DFT results

Task: estimate the r²SCAN+rVV10 result for tetragonal KTcF₆ in P4₂/mcm.
Answer: maximum altermagnetic spin splitting 0.01 eV, average altermagnetic spin splitting 0.002 eV and energy by which the lowest altermagnetic ordering is favored over its best non-AM competitor 0.3 meV per magnetic atom

Q: What does r²SCAN+U give for Fe(OH)2F in Cc?
A: The maximum altermagnetic spin splitting is 0.20 eV, the average altermagnetic spin splitting is 0.048 eV and the energy by which the lowest altermagnetic ordering is favored over its best non-AM competitor is 38.8 meV per magnetic atom.

Task: estimate the r²SCAN+U result for NiSnO2(OH)2 in Fdd2.
Answer: maximum altermagnetic spin splitting 0.16 eV, average altermagnetic spin splitting 0.030 eV and energy by which the lowest altermagnetic ordering is favored over its best non-AM competitor 0.8 meV per magnetic atom

Task: estimate the r²SCAN+U result for orthorhombic NdVO₃ in Pnma.
Answer: maximum altermagnetic spin splitting 0.05 eV, average altermagnetic spin splitting 0.012 eV and energy by which the lowest altermagnetic ordering is favored over its best non-AM competitor 6.7 meV per magnetic atom

Task: estimate the r²SCAN result for tetragonal Cs₂AgCuF₆ in P4₂/mnm.
Answer: maximum altermagnetic spin splitting 0.37 eV, average altermagnetic spin splitting 0.066 eV and energy by which the lowest altermagnetic ordering is favored over its best non-AM competitor 8.4 meV per magnetic atom

Q: What does r²SCAN+U give for tetragonal Ni₂CrO₅ in I4₁/amd?
A: The maximum altermagnetic spin splitting is 0.29 eV, the average altermagnetic spin splitting is 0.065 eV and the energy by which the lowest altermagnetic ordering is favored over its best non-AM competitor is 23.0 meV per magnetic atom.

Q: What does r²SCAN+U give for monoclinic KFe₂Mo₂O₁₀H₃ in C2/m?
A: The maximum altermagnetic spin splitting is 0.11 eV, the average altermagnetic spin splitting is 0.041 eV and the energy by which the lowest altermagnetic ordering is favored over its best non-AM competitor is 0.0 meV per magnetic atom.

Q: What does r²SCAN+rVV10 give for Cu2(CO3)Br2 in C2?
A: The maximum altermagnetic spin splitting is 0.38 eV, the average altermagnetic spin splitting is 0.084 eV and the energy by which the lowest altermagnetic ordering is favored over its best non-AM competitor is 1.5 meV per magnetic atom.